DFT results

Within DFT (r2SCAN), the (11$\bar{2}$0) surface of ScY$_2$AlO$_6$ (P$\bar{6}$m2) (5.3 Å film) is found to have a calculated energy gap of 3.46 eV.